Computed values

compound & space group & theory & result & expt. \\
\hline
RbFeS$_{2}$ & Immm, No. 71 & r²SCAN+rVV10 & density 3.29 g/cm³; energy relative to the most stable decomposition products 8 meV/atom; cohesive energy E$_{c}$ 4.02 eV/atom & RbFeS2 (C2/c): density = 3.21 g/cm³ (X-ray density, X-ray diffraction) \\
tantalum oxyphosphate & Cc, No. 9 & r2SCAN & largest squared coupling factor of the longitudinal thickness mode 32.0 %; piezoelectric charge coefficient d$_{33}$ along the direction of its maximum 56.9 pC/N; maximum longitudinal piezoelectric stress coefficient 11.67 C m⁻²; largest thin-film transverse piezoelectric coefficient e31,f 6.31 C m⁻²; highest longitudinal piezoelectric g constant 32.8 mV m/N; max. harvester FoM e$_{31}$,f²/ε 30.2 GPa & - \\
RbHgScTe$_{3}$ & Cmcm, No. 63 & r2SCAN & static ε$_{r}$ 26.5 & - \\
LiSc(CN$_{2}$)$_{2}$ & C2/m, No. 12 & PBEsol & high-frequency dielectric constant 4.53; lowest optical phonon frequency at Γ 158 cm^-1; ω$_{max}$(Γ) with LO–TO splitting 2231 cm^-1; combined spectral width of the hyperbolic regions 496 cm^-1 & - \\